Formula & Symmetry & Case & Functional & Remark & Result \\
\hline
Hf3Nb3Sn2 & R-3 & 2 + 2 superlattice & DFT-PBEsol & - & average volume per atom 19.6 Å³/atom \\
GeBiSe & C2/m & - & DFT-r2SCAN & doubtful: the gap is so narrow that the bands may be crossed or inverted & calculated bandgap energy 0.02 eV \\
CaPbCu$_4$O$_6$ & P2$_1$/m & 2 + 2 superlattice & SevenNet-l3i5 (machine-learned potential) & - & VRH shear modulus G 21.07 GPa; modulus of elasticity (Hill average) 56.36 GPa; ν$_H$ 0.337; v$_L$ (polycrystal) 3.742 km s⁻¹; polycrystalline shear wave velocity 1.854 km s⁻¹; θ$_D$ from elastic constants 260.3 K \\
ordered Zn$_{0.5}$Cd$_{0.5}$TiO$_3$ & R3 & 1 + 1 superlattice & DFT-r2SCAN & - & average volume per atom 10.9 Å³/atom \\
TaMoMnGe & F$\bar{4}$3m & - & TM & - & magnetization M 0.49 μB per atom \\
A15 Mo3Sn & Pm-3n & - & DFT-r2SCAN & - & ΔH$_f$ 0.05 eV per atom \\
SrAsH & R3m & - & GLLB-SC & - & orientationally averaged effective hole mass (harmonic average) 0.339 m₀ \\
ordered AgZn$_{0.5}$Cd$_{0.5}$In$_{0.5}$Ga$_{0.5}$ & Pm & 1 + 1 superlattice & HSEsol & - & average volume per atom 18.5 Å³/atom \\